Calculated properties

[HSE06] HfTiTa₂Ge₂ (I4mm): cell volume per atom = 17.7 Å³/atom
[OFR2] LaIrSb (P31m), neutral iridium-site vacancy (V(Ir)) (next to 6 La and 3 Sb), supercell size: 27 atoms, reference: pure elements (remark: doubtful: it includes the strain energy of another functional's geometry): defect formation energy = 0.52 eV
[HSE06] Sn₅Se₆ (C2/m): density of states within about 0.4 eV of the Fermi energy = 0.340 states/eV per atom, modulus of rigidity (Hill average) = 18.57 GPa, Young's modulus (Voigt–Reuss–Hill average) = 47.27 GPa, Poisson's ratio νH in the Hill approximation = 0.273
[PBEsol+DMFT] LaRhP (P63/mmc): largest paramagnetic-state d-shell local moment at long times = 0.081 Bohr magnetons, largest instantaneous d-electron local moment = 1.181 Bohr magnetons, ratio of the quasiparticle effective mass to the band mass = 1.076
[WC] hafnium germanate (P4̄2₁m), (1 0 0)-oriented surface, d_slab = 11.6 Å: IP = 7.44 eV
[r2SCAN] ordered Sn₀.₅Ge₀.₅ (P6₃mc), (101̄0)-oriented surface, slab thickness 3.7 Å, H-passivated: IP = 4.97 eV
[SG4] HfZrMo₄O₁₆ (C2/m) (remark: doubtful: it includes the strain energy of another functional's geometry): mixing energy relative to ZrMo₂O₈ and HfMo₂O₈ in the C2/m structure = 0.018 meV/atom
[PET-MAD-S 1.6+D3(BJ) (machine-learned potential)] CsMgTlCl₆ (P312): cell volume per atom = 32.5 Å³/atom
[r2SCAN] Au₂CuPbTe₄ (Fmm2): cell volume per atom = 31.1 Å³/atom
[mBEEF] Mg₃LaY₂Ir₃ (Amm2), (0 1 0)-oriented surface, d_slab = 18.8 Å: work function = 3.07 eV
[r2SCAN] MgCd3S4 (P-4m2), Se substituting for S (next to 2 Cd and 2 Mg), 1 in 16: calculated widest DOS gap near the Fermi level EF = 1.941 eV, calculated energy gap between occupied and unoccupied states = 1.941 eV
[r2SCAN+SOC] ordered W₀.₇₅Mo₀.₂₅ (Fm3̄m), tantalum dopant on a tungsten site (Ta(W)) (next to 8 W), substituted fraction x = 1/24 (remark: doubtful): substitutional energy = -0.46 eV